First-principles data

Calculations on the ZrNb2C3(0 1 0) surface [Immm] with DFT-r2SCAN (remark: on (010), N next to Zr, H to C) yield a r²SCAN co-adsorption energy of adjacent NH3 fragments of -0.14 eV.